When the reaction Si-N + HBr → Si-Br + H-N of one molecule with one Si-N bond in SiOCN glass (H atomic fraction 11%, model stoichiometry Si40O40N18C10H14) (at one 1.74 Å bond picked as typical, with the attacked Si bonded to 3 O and 1 N, and the leaving N to 1 H and 2 Si at angles of 107° and 139° to the bond, before the molecule comes) is calculated with r2SCAN+rVV10 (remark: the glass is a bond-switching model), the attacked-Si Bader charge is 3.22 e and the Bader charge on the leaving N atom is -1.96 e.
We ran HSE on Sr on Hf's site next to a vacancy of O in HfO2 (space group Pca21) (charge +1, spin 1/2, on the O site with 3 Hf at a mean 2.10 Å, about C1 symmetry, nucleus: Sr with 7 O at 2.30 to 2.72 Å, part of the defect, 2.67 Å from the atom with the most spin) (remark: this charge is never the stable one; the electron may be partly the host's own; the isotropic part lacks core polarization) and found that its ⁸⁷Sr principal hyperfine coupling constant of smallest magnitude is 0.01 MHz, its principal HFCC A(⁸⁷Sr), intermediate in magnitude is -0.02 MHz and its principal HFCC A(⁸⁷Sr), greatest in magnitude is -4.90 MHz.
When Mg on Zr's site next to N on O's site in monoclinic ZrO2 (space group P21/c) (charge 0, spin 1/2, on the O site with 3 Zr at a mean 2.09 Å, about C1 symmetry, nucleus: Zr with 6 O at 2.11 to 2.22 Å and 1 N at 2.24 Å, 2.24 Å from the atom with the most spin) is calculated with HSE, the ⁹¹Zr quadrupole coupling constant C_Q is -22.6 MHz, the electric field gradient asymmetry parameter is 0.79, the Voronoi spin population of the atom is -0.007 electrons, the integrated s spin density inside the atomic PAW sphere is -0.003 electrons, the N_p↑ − N_p↓ in the atom's PAW sphere is -0.001 electrons and the integrated d spin density inside the atomic PAW sphere is -0.007 electrons.
When Mn_i in C-type Y2O3 is calculated with DD-RSH-CAM, the nearest-neighbour distance d_NN of Mn (neighbour: O), charge +4 is 1.91 Å, the nearest-neighbour distance d_NN of Mn (neighbour: O), charge +3 is 1.93 Å, the nearest-neighbour distance d_NN of Mn (neighbour: O), charge +2 is 1.96 Å, the nearest-neighbour distance d_NN of Mn (neighbour: O), charge +1 is 1.95 Å, the nearest-neighbour distance d_NN of Mn (neighbour: O), charge 0 is 1.93 Å and the nearest-neighbour distance d_NN of Mn (neighbour: O), charge -1 is 1.85 Å.
When Na_Ga in GaN (charge 0, Cs but nearly C3v symmetry, local vibrational mode: the highest of 4, mainly a stretch of N-Na, in a phonon gap) is calculated with r²SCAN, the normalized kinetic energy distribution (KED) weight in the mode for a neighboring N atom 2.19 Å away from the defect's Na is 0.66 and the proportion of the vibrational mode's kinetic energy localised on the sodium of the defect is 0.16.
When an H atom (neighbours In at 1.73 Å (which has 3 O), In at 2.20 Å (4 O); nearest O at 2.39 and 2.71 Å) at an O vacancy holding one H (charge +1; as H on metal; the missing O was bonded to 2 In and 2 Zn; nearest metals Zn at 2.0 Å, In at 2.1 Å, In at 2.1 Å, Ga at 3.7 Å and Ga at 3.7 Å) in amorphous In-Ga-Zn oxide (In:Ga:Zn = 5:1:6) is calculated with LAK on r2SCAN geometries (remark: such values missed their lab check, which had only other elements; a learned potential made the glass; includes a lasting rearrangement of the glass), the ²H C_Q is 0.069 MHz and the quadrupolar asymmetry parameter η_Q is 0.30.
We ran PBEsol on r2SCAN geometries on one Ir atom incorporated in the a-SiC:H network with 42% H (charge 0, mean over cells) (remark: not checked against measurements; the glass is a bond-switching model; a lower path may be missing; charge or spin leaves the guest in some cells) and found that its E_m for migration 10 Å away from the lowest-energy site is 3.60 eV.
We ran r²SCAN on an As vacancy with added H near the Al2O3/As-terminated GaAs(001) interface (0.7 Å into the GaAs from interface 1, the upper As-terminated (001) face of GaAs against Al2O3) (remark: one site in one model; one charge is only metastable; its depth differs with its charge; the same calculation in HSE06 missed its lab check) and found that its +2/0 trap level above the GaAs valence band edge is -0.48 eV and its +1/0 trap level above the GaAs valence band edge is -1.29 eV.
We ran r2SCAN+rVV10 on the etch step (*CH2)Si(CH3)3 + H2O(g) → *CH3 + Si(CH3)3(OH)(g) (H2O breaking the last Si-C back bond) on hydroxylated α-cristobalite SiO2(101) (4.9 OH/nm², single silanols) (1.63 nm² cell) and found that its theoretical band gap of the thin slab before the reaction step, including surface states is 5.77 eV, its theoretical electronic gap of the thin slab model at the TS geometry, counting surface states is 5.56 eV and its theoretical E_g (thin slab with surface states, after the step, any gaseous product desorbed) is 6.63 eV.
When a bilayer of HfSSe (S-Hf-Se from the bottom) on HfSSe (Se-Hf-S from the bottom) sliding from AcB CaB to AcB AbC stacking (sites lettered from the bottom, anions in capitals) is calculated with optB86b-vdW (remark: not checked against measurements; sensitive to the choice of valence shells), the energy per unit length of a shear soliton (FK model) is 0.634 eV/nm, the energy per unit length of a tensile strain soliton (FK model) is 0.998 eV/nm and the Frenkel–Kontorova width of a tensile-type domain wall is 7.30 nm.
We ran r2SCAN+rVV10 on ZrO2 + 12.5 at.% Gd (cation basis), orthorhombic Pbca, antipolar, with 3.12% of O sites empty to balance the dopant charge (clamped to the polar phase's (111) plane at 0% biaxial strain, in its own lowest orientation, one quasi-random Zr28Gd4O62 cell) (remark: not checked against measurements; 4f levels left out) and found that its theoretical energy band gap (counting any defect levels) is 4.1 eV.
We ran RPBE//r2SCAN+rVV10 on the etch step (*Ge)3Ge(CH3) + HF(g) → (*Ge)2GeF(CH3) + *GeH (HF breaking the Ge-Ge back bond) on Ge(111) with a full layer of H, one on each top Ge atom (1.25 nm² cell) (remark: not checked against measurements) and found that its initial-state adsorption energy E_ads (negative values indicate binding) is -0.01 eV and its energy change from the separated reactants to the product is 0.97 eV.
When single In atom on freestanding monolayer 1H-WSe2 with a V_W defect is calculated with RPBE on r2SCAN+rVV10 geometries (remark: the same calculation in r2SCAN+rVV10 missed its lab check), the energy relative to an adatom on the pristine sheet at its deepest site is -2.35 eV and the E_TS for penetration vs. adatom on the pristine sheet is -1.04 eV.
When the gas-phase ion-pair formation e⁻ + Pt(NH2)(acac) → Pt(NH2)⁺ + acac⁻ + e⁻ (acac: acetylacetonato) is calculated with r2SCAN-D4//ωB97X-D3(BJ) (remark: not checked against measurements), the E_th (thermochemical, 0 K) is 9.57 eV.
When Mn3 cluster on Al(111) (lowest form found, unreacted with the surface) is calculated with r2SCAN+rVV10 (remark: this method missed its lab check; rests on an intact structure that is metastable against reacting with the surface), the E_(N−1) + E_1 − E_N (adsorbed clusters and isolated adatom) is 0.84 eV.
When an added Rh atom in a-TiO2 (charge +3, mean over cells) is calculated with r²SCAN (remark: a learned potential made the glass), the Bader charge of Rh at the transition state of migration is 1.29 e, the M_tot (migration transition state) is 0.0 Bohr magnetons, the d_NN(Rh) at the migration transition state is 1.92 Å and the strain energy of the amorphous host at the migration saddle point is 5.44 eV.
We ran rev-vdW-DF2//r2SCAN+rVV10 on the reaction Sc(THF)* + THF(g) → Sc(THF)2* at a top Sc atom (originally bonded to 5 F) on ScF3(100) at its fivefold site (1.62 nm² cell) (remark: not checked against measurements; a state may be metastable; includes a rearrangement of the surface) and found that its ΔE_uptake of the ligand is 0.17 eV.
When Ru(Me-amd)2(CO)2 adsorbed on Al/Ru-terminated RuAl(110) (Me-amd: N,N'-dimethylacetamidinate) is calculated with optB88-vdW//rev-vdW-DF2 (remark: the same calculation in rev-vdW-DF2 missed its lab check on binding energies; some starts fell apart, so it may be short-lived), the adsorption Gibbs free energy ΔG_ads(T, p) at T = 200 °C and p = 10 Pa, harmonic approximation is -2.08 eV, the adsorption Gibbs free energy ΔG_ads(T, p) at T = 300 °C and p = 10 Pa, harmonic approximation is -1.64 eV and the adsorption Gibbs free energy ΔG_ads(T, p) at T = 400 °C and p = 10 Pa, harmonic approximation is -1.20 eV.
When inward hopping of O at the Ru (10-11) facet (1.5 O atoms/nm², from its most stable site on the surface to that up to 2.15 Å deep) is calculated with r2SCAN+rVV10 on rescaled rev-vdW-DF2 geometries (remark: the same calculation in rev-vdW-DF2 missed its lab check), the ZPE-uncorrected overall barrier is 3.23 eV.
We ran HSE on Cr_Mg in ordered Mg0.5Zn0.5O (space group Pmc2_1, #26) (an ordered alloy) (remark: this method missed its lab check on levels) and found that its zero-phonon line (ZPL) for electron capture at q = +2 is 2.01 eV, its lattice relaxation energy for electron capture by the +2 charge state is 1.35 eV, its average phonon energy ⟨ħω⟩ for electron trapping at a defect of charge +2 is 86 meV, its lower-bound estimate of the Huang–Rhys parameter S for electron trapping in charge state +2 is 15.7 and its classical ΔE_b for nonradiative electron capture at charge +2 is 0.08 eV.
When the gas-phase ligand exchange Ni(CH2CHCH2)Cp + SiF4 → NiCpF + SiF3CH2CHCH2 is calculated with transition-state theory with Eckart tunneling on r2SCAN-D4//ωB97X-D3(BJ) (remark: not checked against measurements; needs a change of spin, so may be far slower; another path, which needs no crossing of spins, may set the rate), the decadic logarithm of the infinite-pressure rate coefficient in cm³ s⁻¹ molecule⁻¹ for the triplet route at 100 °C is -31.2, the decadic logarithm of the infinite-pressure rate coefficient in cm³ s⁻¹ molecule⁻¹ for the triplet route at 200 °C is -27.5, the decadic logarithm of the infinite-pressure rate coefficient in cm³ s⁻¹ molecule⁻¹ for the triplet route at 300 °C is -25.1 and the decadic logarithm of the infinite-pressure rate coefficient in cm³ s⁻¹ molecule⁻¹ for the triplet route at 400 °C is -23.3.
When the aqueous oxidation of the Ge-H bond of Ge(GeH3)3-H (a cluster model of germanium) by peracetic acid with HF (3 further explicit waters, etchant at 1 mol/L, its parts already together, one-step oxidation) is calculated with ωB97M-V/SMD//B3LYP-D4 (remark: this method missed its lab check; B3LYP-D4 and ωB97M-V disagree, so the saddle may be misplaced; probably too high, as this functional overestimates saddles with a long O-O bond; ωB97M-V's barriers for Ge and SiGe are far above those from measured etch rates), the ΔE‡_elec(gas) contribution to ΔG‡ (25 °C) is 89.7 kJ/mol, the continuum solvation component of the Gibbs free energy barrier at 25 °C is -19.3 kJ/mol, the ΔZPVE term in ΔG‡ (25 °C) is -4.8 kJ/mol, the thermal enthalpy correction to ΔG‡ (excluding ZPE) at 25 °C is 3.6 kJ/mol and the entropic component of the activation free energy (−TΔS, 25 °C) is 47.6 kJ/mol.
When diffusion of Mg in bulk bcc Mo is calculated with RPBE (remark: the same calculation in r2SCAN missed its lab check), the relative energy of substitutional Mg, referenced to the most stable Mg state there is 0.00 eV and the relative stability of the Mg_Mo–V_Mo pair (energy above the most stable Mg state there) is 2.62 eV.
When zinc at the coincidence-lattice interface of iridium (111) with the nitrogen-terminated (111) face of TiN (one solute atom per 1.02 nm², matched at 16:13 surface cells, rotated by 13.9°, TiN strained by 0.8% and 0.8%) is calculated with GGA-PBEsol (remark: the same calculation in r2SCAN missed its lab check; an idealized interface, with no sites tried inside the TiN), the ΔW_sep per solute atom (Rice-Wang), solute on the Ir fracture surface, negative for embrittlement is -1.33 eV.
When a surface W atom (bonded to O and 10 W, and to Cl of the adsorbate; 1.2 Å below the adsorbate-free surface's top heavy atom; one of 3 alike) beside the adsorbed product of the step HfCl4 → HfCl3* + Cl* on p(2×1)-O/W(110) (0.5 ML, threefold hollow) (coverage 0.88 per nm²) is calculated with RPBE ΔSCF on r2SCAN+rVV10 geometries (remark: its lab check passed, but had no case like this; the product may have lower forms), the W 4f7/2 core-level binding energy relative to E_F (calibrated against one experimental peak) is 31.58 eV and the W 4f7/2 core-level shift with respect to the substrate line is 0.19 eV.
When an As dangling bond (backed by two Ga and one In) with added Cl near the interface of Al2O3 on In0.5Ga0.5As(110) (0.6 Å into the In0.5Ga0.5As from interface 1, the upper (110) face of In0.5Ga0.5As against Al2O3) is calculated with HSE (remark: one site in one model; the defect moves or rebonds away from this site; the site was built around H, so may be tight; a lower structure may be missing; the passivant doesn't stay bonded at the defect; not checked against measurements), the Cl binding energy at fixed charge state q = 0 (free-atom reference, positive = bound) is 2.39 eV, the energy released on binding a free Cl atom when E_F lies at the top of the In0.5Ga0.5As valence band is 2.39 eV and the E_b vs. free Cl atom (E_F = E_v + E_g/2 in In0.5Ga0.5As, > 0 if bound) is 2.14 eV.
When the reaction O-H* + SiH3(NiPr2) → O-SiH3* + HNiPr2 (first ligand exchange) on hydroxylated β-Ga2O3(010), with 5.8 terminal OH and 5.8 bridging OH per nm² (1.37 nm² cell) is calculated with r2SCAN+rVV10 (remark: this method missed its lab check on barriers; other bonds change too), the reaction barrier with respect to the adsorbed initial state is 0.37 eV, the transition-state energy relative to the separated reactants is -0.47 eV, the E(TS) − E(adsorbed products) is 0.76 eV and the overall energy barrier including desorption (largest rise from any state to a subsequent one) is 0.54 eV.
We ran rev-vdW-DF2 on MoS2 (space group P6_3/mmc, #194) (2H polytype, in tension along [10-10], other stresses relaxed) (remark: the same calculation in r2SCAN+rVV10 missed its lab check) and found that its ideal tensile strength (first maximum of the true stress) is 25.4 GPa.
We ran r2SCAN-D4//ωB97X-D3(BJ) on the gas-phase protolysis Hf(N(CH3)2)3Cp + HCOOH → Hf(N(CH3)2)2(HCOO)Cp + HN(CH3)2 (remark: the same calculation in ωB97M-V missed its lab check on transition metals' reaction enthalpies) and found that its ΔH of reaction at 298 K is -107.2 kJ/mol.
We ran HSE06-D3(BJ)//r2SCAN+rVV10 on the reaction Sn* + 4 F* + 4 Si(CH3)3(OCH3)(g) → Sn vacancy + Sn(OCH3)4(g) + 4 SiF(CH3)3(g) at a top Sn atom (originally bonded to 6 F) on SnF4(001) (1.65 nm² cell) (remark: r2SCAN+rVV10 missed its lab check on which materials etch) and found that its energy change of the overall reaction per etched atom is 3.14 eV.
We ran optB88-vdW//rev-vdW-DF2 on the reaction Mo(N(CH3)2)4* → Mo(CH3NCH2)(N(CH3)2)3* + H* on Si-terminated tetragonal MoSi2(112) precovered with 6.1 Cl per nm² (1.65 nm² cell) (remark: the same calculation in rev-vdW-DF2 missed its lab check on clean surfaces' barriers; the surface itself rearranges; the layer rearranges into a higher form than its reference, and a lower one may exist; the search may have missed a lower arrangement of the layer; may include a further rebuilding of the surface; any barrier to entering the layer is left out) and found that its apparent activation energy relative to the gas-phase reactant is -0.76 eV.
We ran LAK on r2SCAN geometries on an O atom (bonded to 3 Ga; 3.48 Å from the defect) at an O vacancy (charge +2; the missing O was bonded to 3 Ga; nearest metals Ga at 2.0 Å, Ga at 2.1 Å, Ga at 2.7 Å, Ga at 2.9 Å and Ga at 3.3 Å) in non-crystalline Ga-Zn oxide of metal composition Ga:Zn = 5:1 (remark: such values missed their lab check; a learned potential made the glass; includes a lasting rearrangement of the glass) and found that its C_Q(¹⁷O) is 3.46 MHz.